First-principles data

Compound & System & Theory & Remark & Result \\
\hline
reaction Ru(cod)(CO)3* → Ru(cyclo[CCH2CH2CHCHCH2CH2CH])(CO)3* + H* on Ru(0001) precovered with 7.5 NH per nm² & 1.59 nm² cell, cod: 1,5-cyclooctadiene & optB88-vdW//rev-vdW-DF2 & the same calculation in rev-vdW-DF2 missed its lab check on clean surfaces' barriers; it may split as it lands; the layer has a lower arrangement that the search missed; the barrier may be too high, as the path starts above the reactants' lowest state; the saddle has no imaginary mode on a rigid slab & forward activation barrier from the adsorbed reactant 1.14 eV \\
elementary step Al(Me-AMD)Cl* → Al(Me-AMD)* + Cl* over the Al–Ru-terminated (110) surface of RuAl & Me-amd: N,N'-dimethylacetamidinate & RPBE//rev-vdW-DF2 & the top lies below the separated reactants or products & forward activation barrier from the adsorbed reactant -0.19 eV \\
SiH$_{3}$Cl* → SiH$_{2}$Cl* + H* step on Si-terminated CoSi$_{2}$(111) at a PF$_{3}$ precoverage of 1.8 nm⁻² & in-plane cell area 1.12 nm² & r²SCAN+rVV10//rev-vdW-DF2 & the same calculation in rev-vdW-DF2 missed its lab check on clean surfaces' barriers; the saddle is mainly another motion than the bond's breaking; DFT didn't follow the whole path & forward activation barrier from the adsorbed reactant 0.46 eV; transition-state energy relative to the separately adsorbed products 1.68 eV \\
the reaction MoCp(CO)2(NO)* → MoCp(CO)2* + NO* on Mo(110) precovered with 4.6 NH per nm² & 1.75 nm² cell & rev-vdW-DF2 & this method missed its lab check on clean surfaces' barriers; an adsorbed state may be short-lived; the saddle has no imaginary mode on a rigid slab; a lower path, on which other bonds change too, may exist & forward activation barrier from the adsorbed reactant 0.76 eV \\
the reaction N2H4* → 2 NH2* on Ir(211) precovered with 1.6 hfac per nm² & 1.82 nm² cell, hfac: hexafluoroacetylacetonate & RPBE//rev-vdW-DF2 & - & forward activation barrier from the adsorbed reactant 0.27 eV; transition-state energy relative to the separately adsorbed products 2.12 eV \\
the reaction SiHCl3* → SiCl3* + H* on Ni/Si-terminated NiSi(111) precovered with 1.9 acac per nm² & 1.54 nm² cell, acac: acetylacetonate & optB88-vdW//rev-vdW-DF2 & the same calculation in rev-vdW-DF2 missed its lab check on clean surfaces' barriers & forward activation barrier from the adsorbed reactant 0.51 eV; transition-state energy relative to the gas-phase reactant -0.14 eV \\
reaction SiH$_{2}$Cl$_{2}$* → SiHCl$_{2}$* + H* on Co/Si-terminated CoSi(100) precovered with 1.9 (Cp) per nm² & in-plane cell area 1.56 nm² & RPBE//rev-vdW-DF2 & - & forward activation barrier from the adsorbed reactant 0.27 eV; transition-state energy relative to the separately adsorbed products 0.20 eV; transition-state energy relative to the gas-phase reactant -0.48 eV \\
reaction Rh(acac)(cod)* → Rh(acac)* + cod* on Rh(111) precovered with 11.4 Al per nm² & 1.57 nm² cell, acac: acetylacetonate, cod: 1,5-cyclooctadiene & rev-vdW-DF2 & this method missed its lab check on clean surfaces' barriers; a bond is so stretched that an adsorbate may be little more than its pieces; the layer has a lower arrangement that the search missed; the barrier may be far too high, as the path may not begin at the reactant's lowest pose; the saddle has no imaginary mode on a rigid slab; the surface itself rearranges; the search may have missed a lower arrangement of the layer & forward activation barrier from the adsorbed reactant 1.25 eV \\
SiI$_{4}$* dissociation to SiI$_{3}$* and I* on Mo/Si-terminated t-MoSi$_{2}$(110) & - & RPBE//rev-vdW-DF2 & the barrier may be too low, as DFT didn't follow the whole path & forward activation barrier from the adsorbed reactant 0.28 eV; transition-state energy relative to the gas-phase reactant -1.20 eV \\
the reaction AlCpCl* → AlCl* + (Cp)* on Al/Cu-terminated θ-CuAl2(101) & - & rev-vdW-DF2 & this method missed its lab check & forward activation barrier from the adsorbed reactant 0.36 eV \\
reaction Hf(N(CH3)2)2Cp(NH)* → Hf(N(CH3)2)2(Cp)* + NH* on Hf/N-terminated HfN(100) & - & r²SCAN+rVV10//rev-vdW-DF2 & the same calculation in rev-vdW-DF2 missed its lab check; the barrier may be far too high, as the path may not begin at the reactant's lowest pose; only an estimate, as no saddle converged & forward activation barrier from the adsorbed reactant 1.89 eV \\
CHC(a) → CH(a) + C(a), Ni$_{2}$Al$_{3}$(10$\bar{1}$1), Al termination & - & rev-vdW-DF2 & this method missed its lab check & forward activation barrier from the adsorbed reactant 1.37 eV \\
Ni–ring bond cleavage on Al-terminated NiAl(100) (Ni(cyclo[CCHCHCHCH])(NO)* → Ni(NO)* + cyclo[CCHCHCHCH]*) & - & optB88-vdW//rev-vdW-DF2 & the same calculation in rev-vdW-DF2 missed its lab check; an adsorbate's ring lies on the surface, and has nearly left its metal; a lower path, on which other bonds change too, may exist & forward activation barrier from the adsorbed reactant 0.79 eV \\